r²SCAN+rVV10 run on cubic cesium tin(IV) iodide (Fm-3m, cubic) finished: K_0 = 14 GPa
perturbation theory (r²SCAN) run on pyrite-type ruthenium ditelluride, temperature: 600, bands: hse06, carriers: holes, doping: 21 finished: ε_∞ used in AMSET = 17.7
r²SCAN+D4 run on trigonal CSe2Ta2 (P-3m1, trigonal) finished: K_0 = 66 GPa
r²SCAN run on triclinic CuK2S2Se2V (P-1, triclinic) finished: K_0 = 22 GPa